DFT (r2SCAN) gives ZrPr<sub>2</sub>S<sub>5</sub> (Pnma) an rms atomic displacement of praseodymium per Cartesian direction at 0 K of 0.035 Å, an rms atomic displacement of zirconium per Cartesian direction at 0 K of 0.037 Å and an rms atomic displacement of sulfur per Cartesian direction at 0 K of 0.050 Å.
PBEsol+SOC predicts that BiPd (P6<sub>3</sub>/mmc) has a ⟨v_F²⟩^(1/2) of 0.78 ×10⁶ m/s, an ω<sub>log</sub> of 8.4 meV, a coupling-weighted RMS phonon energy of 10 meV, a product λ⟨ω²⟩ of electron-phonon coupling strength and mean-square phonon energy of 48 meV², a phonon energy at which the cumulative electron-phonon coupling λ(ω) reaches half its total of 8.6 meV and a highest phonon energy ħω_max of 24 meV.
r2SCAN+SOC gives cubic nickel diarsenide (remark: The undoped crystal's own electrons and holes change the coefficient by 10 μV/K or more up to 10²¹ per cm³ at 300 K, up to 10²¹ at 600 K and up to 10²¹ at 900 K, and the second set's often at heavier doping and lower temperature too. Those values hang on the overlap, and on giving electrons and holes the same relaxation time. r2SCAN can close a real gap. HSE06 gives these bands no gap) a carrier concentration n = p in the undoped material at 300 K of 7e+20 cm^-3, a carrier concentration n = p in the undoped material at 600 K of 8.1e+20 cm^-3 and a carrier concentration n = p in the undoped material at 900 K of 9.7e+20 cm^-3.
DFT (r2SCAN) predicts that CuMg<sub>2</sub>Ba<sub>2</sub>P<sub>3</sub> (P6<sub>3</sub>/mmc) has an ε(0) of 16.5.
DFT (r2SCAN) predicts that ScCu<sub>2</sub>O<sub>4</sub> (C2/c) has a mean on-site interatomic force constant (IFC) for Cu of 333 N/m, a mean on-site interatomic force constant (IFC) for Sc of 170 N/m and a mean on-site interatomic force constant (IFC) for O of 214 N/m.
DFT (r2SCAN) gives Co<sub>2</sub>Tb<sub>2</sub>I (P6<sub>3</sub>/mmc) (remark: without LO-TO splitting) a maximum zone-center phonon frequency (no LO-TO splitting) of 256 cm⁻¹.
DFT (r2SCAN) gives HfP<sub>2</sub>S<sub>6</sub> (Fdd2) (remark: signs depend on the cell's orientation) a nonlinear optical coefficient d<sub>32</sub> of -13.7 pm/V, a nonlinear optical coefficient d<sub>33</sub> of 6.65 pm/V and a nonlinear optical coefficient d<sub>31</sub> of 0.01 pm/V.
r2SCAN+SOC predicts that holes in LaF3 (P-3c1) has a maximum PF/τ at 300 K of 10 ×10¹⁰ W/(m K² s), a maximum PF/τ at 600 K of 20 ×10¹⁰ W/(m K² s) and a maximum PF/τ at 900 K of 20 ×10¹⁰ W/(m K² s).
r2SCAN+rVV10 and r2SCAN gives ordered BaTe<sub>0.75</sub>Se<sub>0.25</sub> (Cmmm) a Frohlich coupling strength for holes of 2.17, a polaron binding energy for holes of 40 meV, a polaron effective mass m<sub>p</sub>* (holes) of 0.84 m_e and a mean polar LO phonon energy of 18 meV.
r2SCAN and r2SCAN+rVV10 predicts that MoTe2 (P-6m2) (remark: signs depend on the cell's orientation) has a bare electronic contribution to r<sub>22</sub> of 0.08 pm/V.
DFT (r2SCAN) gives ZnSnAsP (I212121) a single-axis r.m.s. amplitude of vibration of Sn at 0 K of 3.8 pm and a single-axis r.m.s. amplitude of vibration of Sn at 300 K of 9.1 pm.
r2SCAN+U predicts that V<sub>4</sub>SrO<sub>10</sub> (Cm) has a cell volume per atom of 12.8 Å^3/atom.